Experiment gives Ag (Fm-3m) a work function of 4.52 eV. DFT-HSE06 gives face-centered cubic Ag(311) surface (12.2 Å thick layer) a work function of 4.09 eV.
DFT-r2SCAN gives the (100) surface of Cu5GaAl2 in I4/mmm (10.5 Å film) a work function of 4.77 eV.
DFT-PBEsol gives In$_{2}$TaTi$_{3}$C$_{2}$(11$\bar{2}$0) surface in P3m1 (6.2 Å thick layer) a work function of 3.65 eV.
rev-vdW-DF2 predicts that a (0001)-cut slab of Zn$_{3}$Ti (t ≈ 8 Å, outermost Zn atoms replaced with Pt) has a work function of 4.99 eV.
DFT-PBEsol gives In$_{4}$ScY$_{2}$La(10$\bar{1}$0) surface in R$\bar{3}$m (7.6 Å thick layer) a work function of 3.32 eV.
r2SCAN+D3(BJ) gives Rh$_{3}$V(111) surface in Pm$\bar{3}$m (8.7 Å thick layer) a work function of 5.06 eV.
DFT-HSE06 predicts that AgPd$_{4}$Ca$_{5}$(101) surface in P4/mmm (10.3 Å thick layer) has a work function of 3.26 eV.
DFT-HSE06 predicts that the (110) surface of Ta2CN in Cmc21 (4.1 Å film) has a work function of 2.94 eV.
DFT-PBEsol gives CuCo(10$\bar{1}$1) surface in R$\bar{3}$m (6.4 Å thick layer) a work function of 4.83 eV.
DFT-r2SCAN gives an atomically thin sheet of Nb$_{2}$FeS$_{6}$ in C2/m (2-layer stack) a work function of 5.57 eV.
DFT-PBEsol predicts that SnTe$_{3}$(110) surface in P4/mmm (9.4 Å thick layer) has a work function of 4.30 eV.
DFT-r2SCAN predicts that SnAu$_{3}$Pd$_{4}$(100) surface in I4/mmm (6.3 Å thick layer) has a work function of 4.93 eV.